Computed values

* NH₂/NH-terminated amorphous Si₃N₄ (4.3 NH₂/nm², 4.3 NH/nm²), reaction CCTBA → Co2(CO)5(C6H10)* + CO (CCTBA = dicobalt hexacarbonyl tert-butylacetylene), 1.16 nm² cell, gas at 10 Pa: transition-state theory on r2SCAN+rVV10 (remark: this method missed its lab check on sticking probabilities; a lower, reacted state exists; its edge-sharing tetrahedra may be unusually reactive; one patch of a glass that a learned potential made; the adsorbed and transition states count from slightly different forms of the surface; the reference surface relaxed to a lower form; the slab has a lower form) Arrhenius activation energy of the reaction from the adsorbed state at 250 °C 1.47 eV, log10(A / s⁻¹) for the reaction from the adsorbed state at 250 °C 14.6, common logarithm of the forward reaction rate coefficient (per second, from the adsorbed state) at 250 °C 0.4
* bare Ru(0001), bis(cyclopentadienyl)dimethylhafnium adsorbed on a full inhibitor layer of bis(dimethylamino)dimethylsilane (bound by SiMe2(NMe2)2 → SiC6H17N2* + ½ H2; 1.9 per nm²), less one molecule per cell,, 1.57 nm² cell, gas at 10 Pa: transition-state theory on rev-vdW-DF2//r2SCAN+rVV10 (remark: not checked against measurements; with estimated vibrations) log10(equilibrium coverage) of the molecularly adsorbed species at 250 °C, as a fraction of sites and with reactions neglected -2.4
* a-HfO₂ with a surface OH coverage of 6.7 per nm², reaction [C7H8N]* + HfCl4 → Cl* + [C7H8N]HfCl3 at a full inhibitor layer of p-toluidine (bound by toluidine + OH* → C7H8N* + H2O; 4.2 per nm²), 1.19 nm² cell, gas at 10 Pa: transition-state theory on optB88-vdW//r2SCAN+rVV10 (remark: not checked against measurements; an unconfirmed saddle; one patch of a glass that a learned potential made; with estimated vibrations) base-10 logarithm of the per-site net rate in s⁻¹ at 150 °C, assuming no competing reactions -10.5, base-10 logarithm of the per-site net rate in s⁻¹ at 250 °C, assuming no competing reactions -8.8, base-10 logarithm of the per-site net rate in s⁻¹ at 350 °C, assuming no competing reactions -7.6
* bare TiN(100), bis(ethylcyclopentadienyl)ruthenium adsorbed on a full inhibitor layer of CF3C2H4SH (bound by CF3C2H4SH → C3H4SF3* + ½ H2; 5.6 per nm²), 1.78 nm² cell: transition-state theory on rev-vdW-DF2//r2SCAN+rVV10 (remark: not checked against measurements; with estimated vibrations) base-10 logarithm of the rate constant for desorption of the intact molecule in s⁻¹ at 150 °C 12.0
* methylated amorphous SiO2 (a model of SiOCH), with 2.8 Si-CH3 and 1.4 OH per nm², carrying the product of O-H* + Mo(PhEt)2 → O-Mo(PhEt)(PhEt·H)*, reaction Mo(PhEt)(PhEt·H)* + H2 → MoH(PhEt)* + PhEt·H2, 1.45 nm² cell, gas at 10 Pa: transition-state theory on optB88-vdW//r2SCAN+rVV10 (remark: not checked against measurements; a lower path may exist; one patch of a glass that a learned potential made; the precursor's own reaction is doubtful; the slab may have a lower form) base-10 logarithm of the per-site net rate in s⁻¹ at 150 °C, assuming no competing reactions -8.5, base-10 logarithm of the per-site net rate in s⁻¹ at 250 °C, assuming no competing reactions -6.4, base-10 logarithm of the per-site net rate in s⁻¹ at 350 °C, assuming no competing reactions -5.0, base-10 logarithm of the per-site net rate in s⁻¹ at 450 °C, assuming no competing reactions -4.0
* clean copper (111) surface, reaction MoO2(acac)2 → C10H13MoO6* + H* (by C-H scission; MoO2(acac)2 = bis(acetylacetonato)dioxomolybdenum), 1.48 nm² cell, gas at 10 Pa: transition-state theory on optB88-vdW//r2SCAN+rVV10 (remark: r2SCAN+rVV10 missed its lab check on sticking probabilities; from a constrained structure, not a true saddle; with estimated vibrations) Arrhenius activation energy of the reaction from the adsorbed state at 250 °C 0.93 eV, common logarithm of the forward reaction rate coefficient (per second, from the adsorbed state) at 250 °C 2.5, log10 of the reverse rate constant in s⁻¹ at 250 °C 5.9, log10 γ (γ = reaction probability per collision) at 250 °C -1.7
* disordered RuO2 layer on Ru(0001), with 3.8 OH per nm² (a model of ruthenium's native oxide), reaction HfCp2Cl2 → Hf(C5H5)Cl2* + C5H5* (with further changes of bonds; HfCp2Cl2 = dichlorobis(cyclopentadienyl)hafnium), 1.57 nm² cell: optB88-vdW//r2SCAN+rVV10 (remark: not checked against measurements; its electronic state is in doubt; one patch of a glass that a learned potential made; other bonds change too) energy of the adsorbed products relative to the separated reactants -1.77 eV
* clean rhodium (111) surface, reaction C4H9S* → C4H9* + S* at a full inhibitor layer of butanethiol (bound by BuSH → C4H9S* + ½ H2; 7.0 per nm²), 0.99 nm² cell: r2SCAN+rVV10 (remark: r2SCAN+rVV10's magnetism here may be an artefact) atoms-in-molecules (AIM) charge of the reacting Rh atom at the transition state 0.13 e, atoms-in-molecules (AIM) charge of the reacting C atom at the transition state -0.14 e, atoms-in-molecules (AIM) charge of the reacting S atom at the transition state -0.18 e